{"compound": "[Zr(H2PO4)(OH)(H2O)6]²⁺(aq)", "system": "dodecahedral, singlet, ligand bound by 1 phosphoryl O, protonated at phosphoryl O ×2; ligand, in any protonation state: phosphate", "method": "ωB97M-V/SMD//B3LYP-D4 with 12 explicit outer waters", "net IAO charge on the outer-sphere waters [e]": 0.74}
{"compound": "lone Zr adatom on a suspended 1H-MoS2 sheet, one layer thick, with a 21.8° tilt boundary of pentagons and heptagons with S-S bonds", "system": "where the atom settles on the sheet", "method": "r2SCAN+rVV10", "remark": "this method missed its lab check", "distance from the sheet's mid-plane [Å]": 2.13}
{"compound": "bare alpha-Al2O3 (0001)", "system": "N atom (bonded to H, C and Si, and to Al of the surface; one of 2 alike) of intact adsorbed SiH2(NHtBu)2, surface concentration Γ = 0.73 nm⁻²", "method": "r2SCAN ΔSCF on r2SCAN+rVV10 geometries", "remark": "its lab check passed, but had no case like this; partly dissociated, with a bond stretched by over 18%; a bond of the surface opens", "N 1s XPS binding energy referred to the vacuum level of the surface before adsorption and calibrated to a single measured peak [eV]": 403.43}
{"compound": "amorphous SiO2 with 4.1 OH per nm²", "system": "etch step (*O)3Si(OH) + H2O(g) → (*O)2Si(OH)2 + *OH (H2O breaking the Si-O back bond, with a neighbouring group of the surface as the proton's relay), at the Si that starts bonded to O at 1.59, O at 1.62, O at 1.64 and O at 1.65 Å, whose 1.65 Å bond breaks, 1.45 nm² cell", "method": "r2SCAN+rVV10", "remark": "one patch of a glass that a learned potential made; one site of one small amorphous model; the surface is metastable, as it has a lower form", "theoretical HOMO–LUMO gap of the thin slab before the step, including surface states [eV]": 6.20, "theoretical band gap of the thin slab at the transition state, including surface states [eV]": 5.98, "theoretical E_gap (thin slab, incl. surface states, products adsorbed) [eV]": 6.15}
{"compound": "Mg solute at a Σ17 [001](410) symmetric tilt GB in fcc Cu", "system": "solute concentration at the boundary of 1 atom/0.79 nm²", "method": "DFT-r2SCAN", "remark": "not checked against measurements", "FS segregation energy with the solute in its most stable site on either fracture surface, substitutional site in bulk Cu as zero (negative = bound) [eV]": -0.92}
{"compound": "substitutional N on the O site in amorphous In-Zn-O (In:Zn = 1:3)", "system": "at the oxygen position bound to zinc at 1.95, 1.98 and 2.01 Å and to indium at 2.22 Å before defect formation", "method": "DD-PBE0", "remark": "a learned potential made the glass; not checked against measurements, and a related check on crystals missed; a single hole may be bound too weakly; one site in one model", "(0/1+) donor level below the conduction band [eV]": 1.26, "(1-/0) acceptor level below the conduction band [eV]": 1.44, "(0/1+) donor level above the valence band [eV]": 1.42, "(1-/0) acceptor level above the valence band [eV]": 1.24}
{"compound": "beta-Ga2O3", "space_group": "No. 12", "system": "N_O-Vac_O, charge -1, on the O site with 3 Ga at 1.84 to 1.94 Å and the O site with 4 Ga at 1.87 to 2.07 Å, atom: Ga with 4 O at 1.92 to 2.12 Å and 1 N at 1.94 Å, 1.9 Å from the defect", "method": "PBEsol ΔSCF on r2SCAN geometries", "remark": "such values missed their lab check, which had only other elements", "Ga 2p core-level shift relative to the same site in the perfect crystal [eV]": -0.46, "ΔE_B(Ga 2p) relative to the perfect-crystal Ga site average [eV]": -0.53}
{"compound": "adsorbate-free InP(001) in the 2×4 mixed-dimer structure", "system": "reaction As4(g) → As4* (adsorption of a growth species), 2.77 nm² simulation cell", "method": "RPBE//r2SCAN+rVV10", "remark": "not checked against measurements", "E_ad (< 0 for a bound adsorbate) [eV]": 0.02}
{"compound": "SiH3* dissociation to SiH2* + H* at the (110) surface of molybdenum", "method": "rev-vdW-DF2", "remark": "not checked against measurements", "ΔE of reaction with adsorbates at infinite separation [eV]": -0.40}
{"compound": "a-InGaZnO (In:Ga:Zn = 2:2:1)", "system": "O atom (bonded to 2 In and 1 Zn; 3.12 Å from the defect) at interstitial H (charge -1; as a hydroxyl; nearest metals In at 2.5 Å, In at 2.7 Å, Ga at 2.8 Å, In at 2.8 Å and In at 2.9 Å)", "method": "DFT-r2SCAN", "remark": "such values missed their lab check; a learned potential made the glass; metals trap two of the electrons, and in HSE06 such forms are almost never as stable as charge +1", "¹⁷O quadrupolar coupling constant C_Q [MHz]": 5.89, "EFG tensor asymmetry": 0.22}
{"compound": "the gas-phase dissociation NHEt⁻ → C2H5 + NH⁻", "system": "parent molecule: ethylaminyl radical", "method": "ωB97M-V//ωB97X-D3(BJ)", "remark": "not checked against measurements", "energy of dissociation at 0 K [eV]": 3.58}
{"compound": "otherwise chlorine-terminated Si(001) 2x1 surface", "system": "reaction H* + H* → H2(g) (recombinative desorption) at the two atoms of one dimer (Si-H and Si-H), 2.36 nm² simulation cell", "method": "transition-state theory on HSE06-D3(BJ)//r2SCAN+rVV10 with a ωB97M-V cluster correction", "remark": "r2SCAN+rVV10 missed its lab check on barriers", "base-10 logarithm of the barrier-crossing rate constant in s⁻¹ at 400 °C": -7.5, "base-10 logarithm of the barrier-crossing rate constant in s⁻¹ at 600 °C": -2.7, "base-10 logarithm of the barrier-crossing rate constant in s⁻¹ at 800 °C": 0.4, "base-10 logarithm of the barrier-crossing rate constant in s⁻¹ at 1000 °C": 2.4}
{"compound": "polar orthorhombic (Pca21) Hf0.5Zr0.5O2 with S on 3.12% of the anion sites", "system": "0 GPa, one Hf16Zr16O62S2 quasirandom supercell, spatially uniform +P to −P switching, cross-plane oxygen motion through Pbcm", "method": "HSE06 on r2SCAN+rVV10 geometries", "remark": "not checked against measurements", "polarization switching barrier [meV per formula unit]": 127.0}
{"compound": "tetragonal BaTiO3", "space_group": "P4mm", "system": "Na on Ba's site, in the growth that favours it most, with chemical potentials relative to the elements of -2.38 eV for Na and -5.72 eV for Ba", "method": "r2SCAN with HSE06 band edges", "remark": "the perfect host is probably unstable at 0 K; not checked against measurements", "defect formation energy of the +1 charge state for E_F at the valence band edge [eV]": 1.29, "defect formation energy of the -1 charge state for E_F at the valence band edge [eV]": 2.17, "defect formation energy at mid-gap [eV]": 0.51}
{"compound": "intermediate in the aqueous cleavage of the Si-O bond of Si(CH=CH2)(OH)2-OSiH3 (a cluster model of a low-k film or a silane's monolayer) by OH⁻", "system": "3 further explicit waters, etchant at 1 mol/L, associative path; at this point: adduct", "method": "ωB97M-V/SMD//B3LYP-D4", "WBI of the Si–O bond to the leaving group": 0.53, "intrinsic atomic orbital partial charge on the central silicon atom [e]": 1.74, "q_IAO(leaving O) [e]": -1.05}
{"compound": "monoclinic HfO2", "system": "Nb_Hf-H_i, charge state +1, C1 symmetry", "method": "RPBE at r2SCAN's lattice", "hydrogen–oxygen bond distance in the defect center [Å]": 0.987, "H...O separation between the hydrogen of the defect and the closest acceptor it points towards [Å]": 1.914}
{"compound": "SiO_ads → O_ads + Si_ads on the (10-15) surface of ruthenium", "method": "RPBE//rev-vdW-DF2", "remark": "not checked against measurements", "ΔE of reaction with adsorbates at infinite separation [eV]": -0.27}
{"compound": "hydroxylated wurtzite ZnO(0001) surface with 5.6 OH per nm² in bridge sites", "system": "Si atom (in ClH2Si; bonded to 2 H and Cl, and to O of the surface) of the adsorbed product of the step O-H* + SiH2Cl2 → O-SiH2Cl* + HCl, surface concentration Γ = 0.92 nm⁻²", "method": "r2SCAN ΔSCF on r2SCAN+rVV10 geometries", "remark": "its lab check passed, but had no case like this; the slab has an unscreened polarization field; the slab's own field lowers the top's lines by roughly 0.2 eV against the substrate's; the product may have lower forms", "Si 2p3/2 XPS binding energy referred to the vacuum level of the surface before adsorption and calibrated to a single measured peak [eV]": 105.43}
{"compound": "distorted cubic TaN(100) without adsorbates", "system": "surface Ta atom (bonded to 5 N, and to C of the adsorbate; 0.6 Å below the adsorbate-free surface's top heavy atom; one of 2 alike) beside intact adsorbed hexafluoroacetylacetone (enol), surface concentration Γ = 0.65 nm⁻²", "method": "RPBE ΔSCF on r2SCAN+rVV10 geometries", "remark": "its lab check passed, but had no case like this; the thin slab distorts; the surface is metastable, as it has a lower form; the slab is probably too thin, so it may be 0.4 eV off", "Ta 4f7/2 binding energy shift relative to the substrate peak [eV]": -0.26}
{"compound": "a-InGaZnO (In:Ga:Zn = 1:1:2)", "system": "In atom (bonded to 5 O; to 6 O without the defect; 2.45 Å from the defect) at an O vacancy holding two H (charge +2; as one H on metal and a hydroxyl; the missing O was bonded to 2 In and 2 Zn; nearest metals Zn at 1.8 Å, In at 2.1 Å, In at 2.4 Å, Zn at 3.0 Å and Ga at 3.4 Å)", "method": "HSE06 on r2SCAN geometries", "remark": "such values missed their lab check, which had only other elements; a learned potential made the glass", "¹¹⁵In quadrupole coupling C_Q (eQV_zz/h) [MHz]": -254}
{"compound": "cleavage of hydrogen from surface-bound CH3C, with CH2C and H both staying adsorbed, on tetragonal WSi2(112) terminated by silicon", "method": "optB88-vdW//rev-vdW-DF2", "remark": "the same calculation in rev-vdW-DF2 missed its lab check", "forward activation barrier from the adsorbed reactant [eV]": 1.29}
{"compound": "Sr3Ti2O7:Zr (Ruddlesden-Popper structure, 2 Zr in place of Ti per 2 f.u.)", "system": "lowest arrangement found, stress-free, space group P21, the ideal Ruddlesden-Popper cell's axes a ≤ b, single domain at 0 K and fixed strain", "method": "DFT-PBEsol", "remark": "the same calculation in r2SCAN+rVV10 missed its lab check; a very soft mode makes the permittivity uncertain along one axis; functionals disagree on whether it's polar", "smallest eigenvalue of the static dielectric tensor": 23.8, "intermediate principal static relative permittivity": 43.8, "ε_static (largest eigenvalue)": 105}
{"compound": "gaseous Ru(CO)3(thf)", "system": "name: tricarbonyl(tetrahydrofuran)ruthenium", "method": "binary-encounter-Bethe (BEB) theory on Hartree-Fock orbitals with an ωB97M-V threshold", "remark": "not checked against measurements; Hartree-Fock's electronic state may differ from DFT's", "total EI cross section (50 eV) [Å²]": 21.8, "total EI cross section (70 eV) [Å²]": 24.0, "total EI cross section (100 eV) [Å²]": 24.2, "total EI cross section (200 eV) [Å²]": 20.2, "total EI cross section (500 eV) [Å²]": 12.4, "total EI cross section (1000 eV) [Å²]": 7.62}
{"compound": "a-InGaZnO (In:Ga:Zn = 1:4:1)", "system": "Ga atom (neighbours O at 1.85, 1.86, 1.86 and 1.87 Å; nearest metal Ga at 3.09 Å; 2.93 Å from the defect) at interstitial H (charge 0; as H on metal; nearest metals Zn at 1.7 Å, Zn at 1.8 Å, Ga at 2.9 Å, Ga at 3.0 Å and In at 3.1 Å)", "method": "LAK on r2SCAN geometries", "remark": "a learned potential made the glass; the structure isn't a minimum in HSE06; this form is never the stable one in HSE06", "local s spin magnetization inside the PAW sphere [electrons]": -0.002, "α minus β p-electron population in the atom's PAW sphere [electrons]": -0.003, "d spin density integrated over the atom's PAW sphere [electrons]": 0.000}